Simulation summary

| formula | symmetry | functional | remark | result |
|---|---|---|---|---|
| P42/mnm CrO2(110) on F-43m ZnTe(110) | - | r2SCAN+rVV10 | - | shortest distance across the interface 1.94 angstrom; interface dipole potential 0.594 eV |
| WB₂(0001) deposited on cubic ZnS(110) | - | r2SCAN+rVV10 | this method failed a lab check: work of separation | ideal work of separation (W_sep) 2.73 J/m^2 |
| WSe₂(0001)/Ba₅Ta₄O₁₅(0001) junction | - | r2SCAN+rVV10 with HSE06 band edges | - | valence band offset of WSe₂ with respect to Ba₅Ta₄O₁₅ 0.981 eV; conduction band offset of WSe₂ with respect to Ba₅Ta₄O₁₅ -1.95 eV |
| FeAl₃Si₂(001) deposited on LaOBr(001) | - | r2SCAN+rVV10 | - | shortest distance across the interface 3.01 angstrom; interface dipole potential 0.468 eV |
| Hf₅Si₃(101̄0)/NaCl(110) stack | - | r2SCAN+rVV10 with HSE06 band edges | this method failed a lab check: a barrier's change between two metals on one substrate | n-type barrier height 1.27 eV; p-type barrier height 5.42 eV |
| BaCuAlSi2S7 | P31 | HSE06 | - | computed VBM–CBM gap 2.75 eV |
| Zr(0001) on Sr-terminated SrHfO₃(010) | - | r2SCAN+rVV10 with HSE06 band edges | - | n-type barrier height 1.18 eV |
| NaCl(100)/ZnAl₂Se₄(100) junction | - | r2SCAN+rVV10 with HSE06 band edges | - | valence band offset of NaCl with respect to ZnAl₂Se₄ -0.299 eV; conduction band offset of NaCl with respect to ZnAl₂Se₄ 3.16 eV |